Relaxed structures from a DFT study of these cases:
- MoO2Cl2 adsorbed on a full inhibitor layer of butanethiol (bound by BuSH + OH* → C4H9S* + H2O; 5.8 per nm²) on hydroxylated hexagonal La2O3(0001), with 10.0 OH per nm²
- the reaction [C4H9S]* + MoO2Cl2 → Cl* + [C4H9S]MoO2Cl at a full inhibitor layer of butanethiol (bound by BuSH + OH* → C4H9S* + H2O; 5.8 per nm²) on hydroxylated hexagonal La2O3(0001), with 10.0 OH per nm²
- the reaction MoO2Cl2 → MoO2Cl* + Cl* at a full inhibitor layer of butanethiol (bound by BuSH + OH* → C4H9S* + H2O; 5.8 per nm²) on hydroxylated hexagonal La2O3(0001), with 10.0 OH per nm²
- MoO2Cl2 adsorbed on a full inhibitor layer of butanethiol (bound by BuSH + OH* → C4H9S* + H2O; 5.8 per nm²), less one molecule per cell, on hydroxylated hexagonal La2O3(0001), with 10.0 OH per nm²
- the reaction [C4H9S]* + MoO2Cl2 → Cl* + [C4H9S]MoO2Cl at a full inhibitor layer of butanethiol (bound by BuSH + OH* → C4H9S* + H2O; 5.8 per nm²), less one molecule per cell, on hydroxylated hexagonal La2O3(0001), with 10.0 OH per nm²
- the reaction MoO2Cl2 → MoO2Cl* + Cl* at a full inhibitor layer of butanethiol (bound by BuSH + OH* → C4H9S* + H2O; 5.8 per nm²), less one molecule per cell, on hydroxylated hexagonal La2O3(0001), with 10.0 OH per nm²

They can include metastable forms and reference structures, such as a clean host or a free molecule. Learned potentials proposed many of the starting structures, and made any amorphous part.

A slab (C28H68La36O53S7), relaxed in r2SCAN+rVV10 with the first 45 atoms held:
192
Lattice="11.7859 0 0 -5.893 10.2069 0 0 0 32.5" pbc="T T F"
O 1.963 1.134 6
O 5.891 1.134 6
O 9.82 1.134 6
O -0.001 4.536 6
O 3.927 4.536 6
O 7.856 4.536 6
O -1.966 7.938 6
O 1.963 7.938 6
O 5.891 7.938 6
La -0.001 2.267 6.603
La 3.928 2.267 6.603
La 7.856 2.267 6.603
La -1.965 5.67 6.603
La 1.963 5.67 6.603
La 5.892 5.67 6.603
La -3.93 9.072 6.603
La -0.001 9.072 6.603
La 3.928 9.072 6.603
O 3.926 0 8.106
O 7.855 0 8.106
O 11.784 0 8.106
O 1.962 3.402 8.106
O 5.891 3.402 8.106
O 9.82 3.402 8.106
O -0.002 6.805 8.106
O 3.926 6.805 8.106
O 7.855 6.805 8.106
La 1.96 1.131 9.585
La 5.888 1.131 9.585
La 9.817 1.131 9.585
La -0.005 4.533 9.585
La 3.924 4.533 9.585
La 7.853 4.533 9.585
La -1.969 7.936 9.585
La 1.96 7.936 9.585
La 5.888 7.936 9.585
O -0.004 2.265 10.241
O 3.924 2.265 10.241
O 7.853 2.265 10.241
O -1.968 5.668 10.241
O 1.96 5.668 10.241
O 5.889 5.668 10.241
O -3.933 9.07 10.241
O -0.004 9.07 10.241
O 3.924 9.07 10.241
O 5.888 1.053 12.016
O 1.908 1.171 12.031
O 9.863 1.16 12.027
O 5.894 7.903 11.966
O 3.97 4.586 12.065
O 7.812 4.577 12.07
O -1.91 7.912 12.12
O 1.899 7.904 12.129
O -0.01 4.561 12.28
La 3.903 2.249 12.663
La 7.876 2.233 12.67
La -2.043 5.652 12.744
La 5.89 5.741 12.695
La -3.987 9.107 12.726
La -0.004 9.092 12.685
La 3.979 9.093 12.731
La -0.013 2.199 12.835
La 2.032 5.642 12.754
O 5.881 9.966 14.003
O 5.893 2.885 14.073
O 2.441 3.33 14.288
O 9.324 3.288 14.302
O 3.972 7.128 14.301
O -3.952 7.17 14.308
O 8.056 0.193 14.405
O 3.737 0.252 14.378
H 5.891 3.676 14.661
O -0.018 8.681 15.146
O 5.899 5.248 15.226
O -1.649 5.901 15.164
O 1.638 5.909 15.185
O -0.021 2.314 15.426
La 5.854 0.871 15.671
La 5.91 7.771 15.668
La 9.701 1.348 15.814
La 2.093 1.405 15.779
La 8.111 4.71 15.769
La 3.718 4.786 15.773
La -2.095 8.026 15.927
La 2.056 8.065 15.923
La 0.001 4.586 16.065
O 7.472 2.507 16.443
O 4.366 2.607 16.432
O 4.268 9.3 16.522
O -4.264 9.355 16.5
H 7.502 2.324 17.395
H 4.125 2.472 17.36
H -4.043 9.378 17.444
H 4.109 9.266 17.476
S 7.752 6.575 17.877
S 4.033 6.767 17.943
S -0.027 6.996 17.891
S 3.937 0.054 17.958
S 7.715 0.145 18.012
S -1.856 3.455 17.99
S 1.905 3.404 18.06
H 4.359 4.426 18.574
H 0.148 1.994 18.906
H 1.732 1.167 18.965
C 4.623 5.399 19.004
H 5.713 5.476 19.012
C 1.205 2.109 19.161
H 7.958 4.133 19.202
H 5.624 1.116 19.323
H 8.226 2.373 19.275
H -4.341 8.534 19.258
C 4.55 0.948 19.432
C 8.71 3.353 19.35
H -0.099 5.102 19.356
C -3.795 7.592 19.384
H -2.734 7.838 19.439
H 1.716 8.369 19.364
H 4.053 1.925 19.45
H 1.39 6.021 19.519
C 0.304 6.112 19.465
C 1.825 9.43 19.587
H 3.934 9.214 19.941
H 0.934 9.744 20.137
H 2.984 5.22 20.368
C 4.046 5.476 20.407
C 3.062 9.659 20.438
H 9.16 0.524 20.538
C 1.355 2.49 20.623
H 6.434 6.741 20.587
C 7.515 6.894 20.645
H -1.202 9.39 20.632
C 4.235 0.175 20.702
C 9.368 3.492 20.712
H 7.974 5.901 20.705
C -0.23 6.738 20.741
H -1.325 6.778 20.71
H 3.156 0.003 20.757
H -1.541 2.838 20.753
H 0.866 3.453 20.792
H -2.043 4.514 20.833
H 4.113 6.508 20.771
H 0.119 7.77 20.837
H 2.415 2.642 20.854
H 4.776 3.533 20.955
H 1.229 0.472 21.358
H -0.295 1.317 21.355
C 4.759 4.544 21.376
H 5.805 4.848 21.463
C 0.773 1.445 21.566
H 8.013 2.14 21.691
H 2.598 7.975 21.689
H 7.561 3.822 21.838
C 2.881 9.027 21.816
H 5.777 1.1 21.89
C 8.42 3.145 21.855
H -0.184 4.925 21.903
H 1.314 5.825 21.929
C -3.944 7.679 21.911
H -4.427 8.661 21.867
C 4.705 0.878 21.969
C 0.224 5.939 21.962
H -2.868 7.874 21.953
H 4.203 1.845 22.056
H 4.984 8.663 22.19
H 2.035 9.509 22.322
H 3.083 4.171 22.704
C 4.125 9.121 22.687
C 4.113 4.534 22.754
H 4.382 10.164 22.889
C 0.98 1.81 23.029
C 4.437 0.057 23.223
C 9.103 3.205 23.215
H 4.083 5.544 23.174
H 7.887 5.972 23.249
H 6.32 6.775 23.166
C 7.399 6.947 23.171
H -0.937 9.305 23.181
H 2.044 1.893 23.264
H 9.91 2.471 23.278
H 0.519 2.775 23.259
C -0.176 6.567 23.289
H -1.255 6.733 23.342
H -2.523 10.053 23.33
H -2.242 4.19 23.392
H 0.315 7.533 23.426
H 4.66 3.899 23.454
H 3.986 8.62 23.648
H 0.548 1.065 23.701
H 8.402 3.002 24.027
H 4.766 0.58 24.123
H 0.105 5.931 24.132
H -4.144 7.516 24.071

A slab (C28Cl2H68La36MoO55S7), relaxed in r2SCAN+rVV10 with the first 45 atoms held:
197
Lattice="11.7859 0 0 -5.893 10.2069 0 0 0 35" pbc="T T F"
O 1.963 1.134 6
O 5.891 1.134 6
O 9.82 1.134 6
O -0.001 4.536 6
O 3.927 4.536 6
O 7.856 4.536 6
O -1.966 7.938 6
O 1.963 7.938 6
O 5.891 7.938 6
La -0.001 2.267 6.603
La 3.928 2.267 6.603
La 7.856 2.267 6.603
La -1.965 5.67 6.603
La 1.963 5.67 6.603
La 5.892 5.67 6.603
La -3.93 9.072 6.603
La -0.001 9.072 6.603
La 3.928 9.072 6.603
O 3.926 0 8.106
O 7.855 0 8.106
O 11.784 0 8.106
O 1.962 3.402 8.106
O 5.891 3.402 8.106
O 9.82 3.402 8.106
O -0.002 6.805 8.106
O 3.926 6.805 8.106
O 7.855 6.805 8.106
La 1.96 1.131 9.585
La 5.888 1.131 9.585
La 9.817 1.131 9.585
La -0.005 4.533 9.585
La 3.924 4.533 9.585
La 7.853 4.533 9.585
La -1.969 7.936 9.585
La 1.96 7.936 9.585
La 5.888 7.936 9.585
O -0.004 2.265 10.241
O 3.924 2.265 10.241
O 7.853 2.265 10.241
O -1.968 5.668 10.241
O 1.96 5.668 10.241
O 5.889 5.668 10.241
O -3.933 9.07 10.241
O -0.004 9.07 10.241
O 3.924 9.07 10.241
O 5.884 1.07 12.023
O 9.85 1.142 12.015
O 1.931 1.177 12.017
O 3.966 4.574 12.031
O 5.887 7.9 11.965
O 7.825 4.556 12.063
O -1.913 7.917 12.134
O 1.899 7.916 12.147
O -0.017 4.563 12.298
La 7.881 2.224 12.665
La 3.902 2.266 12.666
La 5.891 5.727 12.699
La -3.997 9.109 12.731
La -0.009 9.102 12.674
La 3.993 9.083 12.745
La -0.011 2.171 12.81
La 2.047 5.64 12.75
La -2.062 5.661 12.751
O 5.895 10.035 13.888
O 5.943 2.955 14.097
O -4.044 7.041 14.203
O 4.012 6.98 14.223
O 7.985 0.272 14.426
O 3.775 0.357 14.363
O 9.291 3.228 14.369
O 2.499 3.379 14.352
H 5.838 3.729 14.704
O -0.047 8.723 15.146
O -1.699 5.873 15.187
O 1.59 5.949 15.168
O 0.005 2.341 15.363
O 5.86 5.228 15.378
La 5.842 0.929 15.587
La 5.929 7.679 15.632
La 2.099 1.415 15.824
La 9.749 1.369 15.843
La 8.07 4.614 15.803
La 3.652 4.826 15.84
La 1.981 8.059 15.921
La -2.054 7.983 15.989
La -0.016 4.577 16.059
O 4.091 9.183 16.12
O -4.125 9.249 16.204
O 4.371 2.65 16.432
O 7.498 2.333 16.664
H 4.442 9.322 17.02
H -4.23 9.314 17.169
H 4.219 2.513 17.377
H 7.593 2.291 17.623
S 7.811 6.557 17.835
S 4.011 0.077 17.933
S 0.046 7.029 17.897
S -1.838 3.544 18
S 1.937 3.488 18.045
S 4.026 6.883 18.096
Cl 11.62 0.256 18.187
H 4.289 4.537 18.528
S 2.508 9.919 18.573
H 5.835 5.429 18.665
C 4.78 5.428 18.94
H -2.297 7.552 19.216
H 3.65 1.978 19.343
C -3.374 7.432 19.33
H -3.824 8.422 19.307
H 8.261 2.524 19.397
C 8.826 3.461 19.449
H 8.134 4.302 19.366
H 0.353 5.249 19.43
H 0.27 9.803 19.365
C 4.222 1.057 19.473
C 0.483 6.324 19.536
H 5.272 1.337 19.568
H 1.467 1.738 19.607
C 1.267 2.809 19.622
H 0.187 2.931 19.561
H 1.553 6.515 19.662
Mo 4.365 8.864 19.942
C 1.231 9.678 19.861
O 5.845 8.057 19.951
H 1.314 8.635 20.134
C 4.629 5.368 20.45
H 2.669 0.097 20.587
H 4.907 3.236 20.624
H 7.055 6.303 20.56
H -1.34 6.457 20.639
C -3.732 6.725 20.629
C 3.742 0.289 20.698
H 6.388 4.152 20.665
H 3.577 5.352 20.73
C -0.318 6.814 20.734
H -1.673 9.513 20.704
H 10.243 2.607 20.784
C 9.602 3.488 20.759
H -1.519 4.358 20.765
H -3.053 5.889 20.795
H -0.376 7.902 20.755
H 2.916 3.294 20.901
C 1.837 3.438 20.877
H 1.684 4.514 20.862
H 5.054 6.26 20.905
O 3.337 7.954 20.925
H 6.718 1.259 21.01
C 5.352 4.153 21.016
C 7.327 0.353 21.09
H 8.359 0.7 21.132
Cl 10.806 0.281 21.506
H -4.21 8.602 21.541
C -3.666 7.692 21.806
C 4.008 1.005 22.021
H 3.552 1.989 21.999
H 8.001 2.68 21.951
C 8.716 3.501 22.004
H 8.117 4.413 22.024
H 0.23 5.2 22.018
C 0.26 6.29 22.047
H -2.628 7.99 21.962
H 5.076 1.184 22.127
H 1.296 1.749 22.096
C 1.184 2.837 22.121
H 0.11 3.014 22.061
H 1.318 6.569 22.118
H 1.741 8.913 22.412
H 0.089 9.483 22.374
C 1.128 9.818 22.386
C 5.32 4.147 22.536
H 4.294 4.22 22.9
H 5.87 4.997 22.937
H 5.762 3.24 22.951
H 6.458 7.023 23.012
C 7.54 7.149 23.102
H 2.419 0.098 23.197
C 3.498 0.264 23.25
H -1.541 6.472 23.245
C 9.508 3.39 23.3
C -0.486 6.743 23.294
H 10.05 2.444 23.353
C 1.703 3.373 23.45
H -1.547 4.196 23.393
H 7.97 6.182 23.377
H -0.427 7.822 23.436
H -1.921 9.495 23.367
H 1.725 4.464 23.467
C 7.289 0.435 23.636
H 8.339 0.733 23.683
H 6.686 1.347 23.662
H 2.712 3.021 23.664
H -4.064 7.838 23.93
H 3.703 0.839 24.155
H 8.844 3.443 24.166
H -0.066 6.272 24.186
H 1.064 3.04 24.271
H 1.169 10.071 24.539

A slab (C24ClH59La36O53S6), relaxed in r2SCAN+rVV10 with the first 45 atoms held:
179
Lattice="11.7859 0 0 -5.893 10.2069 0 0 0 35" pbc="T T F"
O 1.963 1.134 6
O 5.891 1.134 6
O 9.82 1.134 6
O -0.001 4.536 6
O 3.927 4.536 6
O 7.856 4.536 6
O -1.966 7.938 6
O 1.963 7.938 6
O 5.891 7.938 6
La -0.001 2.267 6.603
La 3.928 2.267 6.603
La 7.856 2.267 6.603
La -1.965 5.67 6.603
La 1.963 5.67 6.603
La 5.892 5.67 6.603
La -3.93 9.072 6.603
La -0.001 9.072 6.603
La 3.928 9.072 6.603
O 3.926 0 8.106
O 7.855 0 8.106
O 11.784 0 8.106
O 1.962 3.402 8.106
O 5.891 3.402 8.106
O 9.82 3.402 8.106
O -0.002 6.805 8.106
O 3.926 6.805 8.106
O 7.855 6.805 8.106
La 1.96 1.131 9.585
La 5.888 1.131 9.585
La 9.817 1.131 9.585
La -0.005 4.533 9.585
La 3.924 4.533 9.585
La 7.853 4.533 9.585
La -1.969 7.936 9.585
La 1.96 7.936 9.585
La 5.888 7.936 9.585
O -0.004 2.265 10.241
O 3.924 2.265 10.241
O 7.853 2.265 10.241
O -1.968 5.668 10.241
O 1.96 5.668 10.241
O 5.889 5.668 10.241
O -3.933 9.07 10.241
O -0.004 9.07 10.241
O 3.924 9.07 10.241
O 5.899 1.064 11.977
O 9.895 1.145 12.011
O 5.906 7.966 11.996
O 1.862 1.14 12.085
O 4.003 4.571 12.062
O 7.827 4.579 12.112
O -1.958 7.926 12.116
O 1.862 7.862 12.149
O -0.025 4.55 12.253
La 3.924 2.218 12.695
La 7.892 2.203 12.673
La 2.051 5.596 12.742
La 5.9 5.775 12.716
La -3.939 9.083 12.731
La -0.015 9.12 12.684
La 3.899 9.072 12.719
La -0.037 2.257 12.817
La -2.048 5.665 12.759
O 8.022 0.135 14.244
O 5.972 2.769 14.154
O 3.751 0.295 14.346
O 2.573 3.301 14.327
O 3.953 7.088 14.319
O -4.032 7.206 14.285
O 9.359 3.155 14.352
O 5.39 9.816 14.426
H 5.885 3.616 14.653
O 1.572 5.806 15.102
O -0.073 8.637 15.073
O 5.904 5.202 15.159
O -1.726 5.804 15.169
O 0.116 2.294 15.306
La 5.971 0.819 15.75
La 5.895 7.831 15.688
La 2.009 7.988 15.741
La 9.833 1.192 15.761
La 8.073 4.58 15.793
La 3.74 4.761 15.794
La 2.206 1.435 15.878
La -2.087 7.952 15.982
La -0.022 4.52 16.071
O -4.042 9.291 16.373
O 4.454 2.576 16.496
O 7.506 2.439 16.635
O 2.149 10.027 17.053
H -4.391 9.418 17.274
H 4.249 2.539 17.441
H 7.768 2.227 17.536
S 3.851 6.958 17.727
S 0.062 7.063 17.776
S 7.625 6.443 17.867
Cl 5.401 10.136 17.933
S -1.757 3.433 17.991
H 2.343 9.796 17.968
S -1.886 10.169 17.988
S 2.031 3.662 18.056
H 5.866 1.436 18.553
C 5.38 0.564 19.02
H 0.234 9.975 19.081
H -3.395 8.288 19.207
H 2.15 1.623 19.339
H 0.517 2.295 19.303
H 8.628 2.097 19.432
C 1.57 2.545 19.441
H 5.247 6.056 19.43
C 4.199 6.368 19.415
C -4.145 7.506 19.354
H 6.664 7.993 19.412
C 9.01 3.125 19.476
H 8.161 3.817 19.45
C 0.262 6.487 19.489
H 3.577 5.48 19.561
H -0.399 5.625 19.608
H 1.288 6.123 19.583
H 4.153 1.763 20.304
H 4.547 8.293 20.316
C 4.901 0.97 20.404
H 2.881 7.748 20.398
H -1.048 7.948 20.371
H 0.65 8.391 20.406
C 3.92 7.41 20.483
C -0.039 7.548 20.532
H -2.862 6.273 20.561
C -3.855 6.734 20.629
H 7.214 5.911 20.736
H 6.544 2.287 20.795
H -1.136 2.603 20.753
C 1.814 3.19 20.795
C 9.812 3.307 20.757
H 2.839 3.579 20.842
H -1.534 4.31 20.761
H 4.391 0.118 20.869
H 1.152 4.055 20.912
C 6.035 1.455 21.292
H 6.781 0.657 21.396
H -3.188 8.445 21.745
C -3.932 7.646 21.849
H 2.304 1.383 21.857
H 0.599 1.77 21.868
C 1.597 2.215 21.948
H 5.183 6.458 21.944
C 4.159 6.844 21.88
H 6.878 8.146 21.861
H 8.551 2.107 22.02
C 8.98 3.113 22.019
H 8.134 3.811 22.007
H 3.5 5.981 22.036
C 0.092 7.005 21.951
H -0.604 6.168 22.082
H 1.096 6.585 22.086
H 4.857 2.742 22.568
C 5.551 1.903 22.663
H 2.905 8.259 22.937
H -1.177 8.48 22.909
H 4.603 8.728 22.857
H 0.535 8.896 22.915
C 3.928 7.876 22.975
C -0.171 8.066 23.011
H 5.023 1.096 23.178
H -2.743 6.406 23.173
C -3.719 6.899 23.157
H 6.377 2.224 23.3
C 1.758 2.891 23.304
C 9.797 3.313 23.288
H -1.521 4.301 23.305
H 7.307 6.124 23.293
H -1.19 2.572 23.359
H 2.762 3.307 23.416
H 1.048 3.714 23.415
H 4.09 7.455 23.969
H -3.767 7.569 24.018
H -0.076 7.664 24.021
H 1.594 2.193 24.127
H 9.177 3.224 24.182

A molecule (C4ClH9MoO2S), relaxed in r2SCAN+rVV10:
18
C4ClH9MoO2S
C -0.878 2.349 1.296
C -1.003 0.857 1.025
C -0.523 0.485 -0.371
C -0.668 -0.989 -0.706
S 0.352 -2.082 0.383
H -1.221 2.602 2.299
H 0.16 2.676 1.205
H -1.471 2.929 0.585
H -2.045 0.542 1.145
H -0.424 0.299 1.767
H -1.105 1.04 -1.117
H 0.519 0.787 -0.509
H -0.416 -1.195 -1.747
H -1.689 -1.34 -0.542
Mo 2.275 -2.151 -0.86
O 3.518 -2.592 0.185
O 2.546 -0.596 -1.461
Cl 2.074 -3.619 -2.577

A slab (C24Cl2H60La36MoO56S6), relaxed in r2SCAN+rVV10 with the first 45 atoms held:
185
Lattice="11.7859 0 0 -5.893 10.2069 0 0 0 32.5" pbc="T T F"
O 1.963 1.134 6
O 5.891 1.134 6
O 9.82 1.134 6
O -0.001 4.536 6
O 3.927 4.536 6
O 7.856 4.536 6
O -1.966 7.938 6
O 1.963 7.938 6
O 5.891 7.938 6
La -0.001 2.267 6.603
La 3.928 2.267 6.603
La 7.856 2.267 6.603
La -1.965 5.67 6.603
La 1.963 5.67 6.603
La 5.892 5.67 6.603
La -3.93 9.072 6.603
La -0.001 9.072 6.603
La 3.928 9.072 6.603
O 3.926 0 8.106
O 7.855 0 8.106
O 11.784 0 8.106
O 1.962 3.402 8.106
O 5.891 3.402 8.106
O 9.82 3.402 8.106
O -0.002 6.805 8.106
O 3.926 6.805 8.106
O 7.855 6.805 8.106
La 1.96 1.131 9.585
La 5.888 1.131 9.585
La 9.817 1.131 9.585
La -0.005 4.533 9.585
La 3.924 4.533 9.585
La 7.853 4.533 9.585
La -1.969 7.936 9.585
La 1.96 7.936 9.585
La 5.888 7.936 9.585
O -0.004 2.265 10.241
O 3.924 2.265 10.241
O 7.853 2.265 10.241
O -1.968 5.668 10.241
O 1.96 5.668 10.241
O 5.889 5.668 10.241
O -3.933 9.07 10.241
O -0.004 9.07 10.241
O 3.924 9.07 10.241
O 5.9 1.054 12.025
O 1.896 1.178 12.029
O 9.866 1.16 12.031
O 5.883 7.907 11.96
O 3.972 4.588 12.067
O 7.808 4.569 12.083
O -1.922 7.912 12.12
O 1.911 7.888 12.117
O 0.006 4.56 12.306
La 3.905 2.244 12.661
La 7.88 2.237 12.675
La -2.046 5.652 12.745
La 5.893 5.754 12.714
La -3.999 9.108 12.72
La 0.003 9.077 12.664
La 3.97 9.087 12.74
La -0.017 2.205 12.825
La 2.05 5.643 12.772
O 5.876 2.873 14.088
O 5.857 9.933 14.06
O 2.52 3.312 14.328
O 9.36 3.274 14.299
O 3.987 7.15 14.329
O -4.01 7.191 14.28
O 3.685 0.234 14.351
O 8.117 0.159 14.418
H 5.902 3.674 14.663
O -1.684 5.898 15.133
O 0.027 8.662 15.059
O 5.93 5.229 15.246
O 1.666 5.889 15.229
O 0.039 2.299 15.418
La 5.859 0.842 15.647
La 5.911 7.798 15.691
La 9.75 1.319 15.787
La 2.14 1.399 15.817
La 3.738 4.743 15.826
La 8.121 4.695 15.792
La -2.102 8.105 15.854
La 2.063 8.052 15.948
La -0.028 4.581 16.029
O 7.524 2.475 16.406
O 4.341 2.506 16.538
O 4.201 9.284 16.62
O -4.316 9.414 16.641
H 7.547 2.22 17.344
O -1.677 10.073 17.284
H 4.279 2.312 17.481
H -4.038 9.343 17.561
H 4.062 9.275 17.578
S -0.068 7.013 17.792
S 7.947 6.59 17.882
S -1.736 3.293 18.037
S 1.912 3.65 18.025
S 4.187 6.735 18.003
H -1.101 9.866 18.03
S 7.528 0.102 18.064
H 4.591 4.335 18.241
H 0.723 1.564 18.348
H 2.481 1.349 18.634
C 1.619 2.019 18.796
C 4.853 5.24 18.807
H 5.942 5.323 18.768
H 8.115 2.487 19.222
H 6.659 8.037 19.301
C 8.842 3.287 19.407
H 8.318 4.247 19.395
H -1.404 5.911 19.405
C -4.133 7.585 19.39
H -3.385 8.386 19.418
C -0.618 6.666 19.494
H 0.592 8.965 19.763
C 1.276 9.815 19.783
H -1.078 7.577 19.895
H 0.816 5.195 20.076
H 2.994 8.565 20.081
H 4.467 2.871 20.164
C 4.38 5.013 20.232
H 6.659 0.447 20.27
C 1.389 2.172 20.291
H 3.286 5.016 20.264
H 9.171 0.061 20.403
H 0.523 2.823 20.438
C 0.479 6.177 20.42
H 1.354 6.835 20.35
C 2.549 9.458 20.534
H 0.292 0.339 20.585
H 5.997 3.627 20.551
H 6.986 5.965 20.633
H 10.034 2.092 20.737
H 2.249 2.689 20.729
C 4.92 3.683 20.749
H -3.074 6.268 20.721
C 7.737 6.761 20.666
H 2.028 0.185 20.799
C 9.512 3.057 20.752
H -1.502 3.819 20.903
H 4.724 5.839 20.867
C 1.175 0.843 21
H 7.746 2.337 21.757
C 8.522 3.097 21.911
H 8.006 4.064 21.907
H -0.931 5.529 21.917
C -0.001 6.109 21.865
C -4.259 7.608 21.916
H 6.551 8.104 21.86
H -3.509 8.407 21.938
C 2.312 9.231 22.022
C 4.664 3.456 22.231
H -0.266 7.117 22.206
H 1.538 8.467 22.158
H 3.966 7.87 22.347
C 1.016 1.03 22.501
H 5.019 2.472 22.547
H 3.599 3.525 22.465
H 1.244 4.462 22.51
H 1.921 10.155 22.465
H 4.365 9.565 22.63
O -1.257 9.747 22.576
H 0.163 1.676 22.726
H 5.181 4.206 22.838
C 1.033 5.496 22.798
H 1.977 6.047 22.751
C 3.582 8.812 22.751
H 1.905 1.504 22.926
H 0.866 0.08 23.018
H 6.874 5.983 23.196
C 7.618 6.784 23.193
H 9.604 1.871 23.339
C 9.196 2.883 23.26
H -3.183 6.317 23.288
H -1.763 3.585 23.398
H 0.696 5.499 23.836
H 3.411 8.672 23.821
H 8.497 3.026 24.086
H 7.449 7.396 24.081
Mo -0.976 9.649 24.229
O -0.36 8.12 24.531
Cl 6.414 0.994 24.864
Cl -2.906 9.899 25.352

A slab (C24Cl2H60La36MoO56S6), relaxed in r2SCAN+rVV10 with the first 45 atoms held:
185
Lattice="11.7859 0 0 -5.893 10.2069 0 0 0 32.5" pbc="T T F"
O 1.963 1.134 6
O 5.891 1.134 6
O 9.82 1.134 6
O -0.001 4.536 6
O 3.927 4.536 6
O 7.856 4.536 6
O -1.966 7.938 6
O 1.963 7.938 6
O 5.891 7.938 6
La -0.001 2.267 6.603
La 3.928 2.267 6.603
La 7.856 2.267 6.603
La -1.965 5.67 6.603
La 1.963 5.67 6.603
La 5.892 5.67 6.603
La -3.93 9.072 6.603
La -0.001 9.072 6.603
La 3.928 9.072 6.603
O 3.926 0 8.106
O 7.855 0 8.106
O 11.784 0 8.106
O 1.962 3.402 8.106
O 5.891 3.402 8.106
O 9.82 3.402 8.106
O -0.002 6.805 8.106
O 3.926 6.805 8.106
O 7.855 6.805 8.106
La 1.96 1.131 9.585
La 5.888 1.131 9.585
La 9.817 1.131 9.585
La -0.005 4.533 9.585
La 3.924 4.533 9.585
La 7.853 4.533 9.585
La -1.969 7.936 9.585
La 1.96 7.936 9.585
La 5.888 7.936 9.585
O -0.004 2.265 10.241
O 3.924 2.265 10.241
O 7.853 2.265 10.241
O -1.968 5.668 10.241
O 1.96 5.668 10.241
O 5.889 5.668 10.241
O -3.933 9.07 10.241
O -0.004 9.07 10.241
O 3.924 9.07 10.241
O 5.899 1.061 12.02
O 1.894 1.178 12.028
O 9.871 1.163 12.034
O 5.884 7.903 11.959
O 3.967 4.59 12.075
O 7.808 4.567 12.081
O -1.916 7.909 12.116
O 1.915 7.893 12.12
O -0.002 4.554 12.313
La 3.9 2.244 12.664
La 7.882 2.233 12.685
La -2.049 5.656 12.749
La 5.895 5.749 12.709
La -3.992 9.107 12.717
La 0.004 9.084 12.658
La 3.979 9.095 12.74
La -0.014 2.195 12.848
La 2.038 5.642 12.772
O 5.894 9.923 14.049
O 5.872 2.865 14.096
O 3.693 0.24 14.348
O 2.482 3.305 14.318
O 9.317 3.272 14.342
O -3.997 7.176 14.273
O 3.979 7.172 14.339
O 8.118 0.181 14.422
H 5.9 3.669 14.666
O 0.032 8.674 15.039
O -1.675 5.899 15.135
O 5.918 5.233 15.237
O 1.66 5.893 15.227
O 0.001 2.282 15.451
La 5.847 0.842 15.658
La 5.924 7.8 15.676
La 2.117 1.395 15.814
La 3.726 4.744 15.818
La 8.113 4.714 15.801
La 9.685 1.332 15.869
La -2.086 8.105 15.851
La 2.076 8.071 15.919
La -0.034 4.571 16.042
O 4.314 2.501 16.528
O 7.458 2.509 16.473
O 4.216 9.276 16.623
O -4.307 9.413 16.639
O -1.677 10.057 17.289
H 7.487 2.344 17.429
H 4.252 2.327 17.474
H 4.177 9.193 17.585
H -4 9.348 17.551
S -0.021 7.013 17.76
S 7.945 6.618 17.888
S 1.91 3.65 18.02
S 4.213 6.722 17.992
H -1.072 9.921 18.03
S 7.525 0.175 18.083
S -1.765 3.35 18.074
H 4.649 4.326 18.201
H 0.774 1.527 18.319
H 2.518 1.379 18.695
C 1.63 2.023 18.803
C 4.869 5.223 18.798
H 5.957 5.324 18.801
H 2.142 8.287 19.19
H 8.127 2.497 19.284
H 8.181 4.279 19.312
H 6.763 8.169 19.296
C 8.778 3.369 19.417
C -4.065 7.647 19.386
H -3.26 8.391 19.407
H -1.512 6.502 19.512
C -0.518 6.956 19.508
C 2.03 9.322 19.522
H 4.108 9.882 19.488
H -0.613 7.984 19.876
H 0.455 5.125 20.02
H 4.336 2.814 20.088
H 3.256 4.994 20.205
C 4.349 4.957 20.199
H 1.177 9.361 20.202
C 3.299 9.789 20.223
C 1.3 2.203 20.275
H 0.372 2.777 20.339
H 1.441 6.54 20.302
C 0.419 6.154 20.39
H 0.449 0.237 20.494
H 5.904 3.492 20.468
H 9.035 0.59 20.621
H 2.079 2.812 20.742
C 4.834 3.593 20.681
H -3.156 6.181 20.674
H 6.877 6.161 20.69
C 7.746 6.827 20.669
C 9.417 3.306 20.794
H 10.053 2.416 20.853
H -1.701 4.163 20.927
H 4.705 5.742 20.877
H 3.886 7.848 20.922
H 2.122 0.358 21.014
C 1.16 0.885 21.022
C 3.748 8.851 21.341
H 4.729 9.179 21.698
H 7.709 2.416 21.766
H 7.75 4.165 21.848
C 8.381 3.272 21.913
H -1.056 5.851 21.935
C -0.014 6.182 21.851
C -4.031 7.704 21.915
H -3.155 8.364 21.88
H 6.877 8.358 21.903
C 4.59 3.353 22.162
H -0.006 7.216 22.211
H 1.812 8.402 22.214
O -0.675 9.749 22.315
H 3.528 3.428 22.413
H 0.838 4.27 22.4
C 0.695 1.101 22.456
H -0.3 1.55 22.475
H 4.94 2.362 22.456
C 2.782 8.8 22.517
C 0.873 5.311 22.731
H 1.915 5.64 22.676
H 5.127 4.084 22.773
H 2.623 9.803 22.929
H 0.656 0.168 23.022
H 1.369 1.781 22.983
H -3.125 6.252 23.25
C 7.774 6.889 23.201
C 9.013 3.189 23.296
H 6.898 6.237 23.267
H 3.16 8.165 23.321
H 9.527 2.235 23.437
H -2.036 3.984 23.439
H 0.566 5.34 23.778
Mo -0.541 10.002 23.972
H 8.262 3.274 24.084
H -4.01 7.534 24.083
O 6.52 0.975 24.205
Cl 3.383 0.497 24.795
Cl 0.076 8.105 25.003
